According to r2SCAN, the (100) surface of CuInAl4S8 (F-43m) (remark: may be polar) has a surface energy of 0.44 J/m2.

At the r2SCAN+rVV10 level, the (100) surface of InPS4 (I-4) shows a surface energy of 0.45 J/m2.

At the PBEsol level, the (001) surface plane of zirconium aluminum germanide ZrAl2Ge (I4/mmm) shows a surface energy of 1.37 J/m2.

At the r2SCAN level, the (100) surface of NdIrSi3 (I4mm) shows a surface energy of 1.30 J/m2.